Calculated properties

r²SCAN run on NaLuS2 (R-3m), (11-20) surface, 7.6 Å film finished: computed Eg (direct) = 2.980 eV
HSEsol run on Al₂AsInP₂ (P3m1) finished: computed Eg (direct) = 2.465 eV